Formula & Case & Method & Remark & Shift of the vacuum level by the adsorbate (relative to the adsorbate-free surface) [eV] \\
\hline
clean (001) face of HfO$_{2}$ in the monoclinic phase & reacted SiH(NMe2)3 (split into C4H13N2Si (on Hf and O) and C2H6N (on Hf)), surface concentration Γ = 0.95 nm⁻² & r2SCAN on r2SCAN+rVV10 geometries & the surface is metastable, as it has a lower form; other products may be lower & -1.02 \\